DFT-PBEsol run on a single Cr adatom on Si(100)-(2×1), with one Cl on each dimer atom (remark: the same calculation in r2SCAN+rVV10 missed its lab check on barriers; the adatom is metastable, as it's lower once it enters or rearranges the surface; the saddle lies beneath the surface) finished: hopping diffusion barrier E_hop along the next-easiest direction after the easiest = 0.293 eV
r²SCAN+rVV10 run on single manganese adatom on a bare InP(110) surface (remark: this method missed its lab check on barriers; the adatom is metastable, as it's lower once it enters or rearranges the surface; it may sink or react before it hops) finished: hopping diffusion barrier E_hop along the next-easiest direction after the easiest = 1.123 eV
HSE06//r²SCAN+rVV10 run on one B atom adsorbed on clean p(2×2)-reconstructed Ge(100) with asymmetric dimers (remark: the same calculation in r2SCAN+rVV10 missed its lab check on barriers; the adatom is metastable, as it's lower once it enters or rearranges the surface; it may sink or react before it hops) finished: hopping diffusion barrier E_hop along the next-easiest direction after the easiest = 0.904 eV
DFT-PBEsol run on single Hf adatom on monolayer MoS2 (remark: the same calculation in r2SCAN+rVV10 missed its lab check on barriers; the adatom is metastable, as it's lower once it enters or rearranges the surface; assumes that the spin changes freely along the path) finished: hopping diffusion barrier E_hop along the next-easiest direction after the easiest = 0.609 eV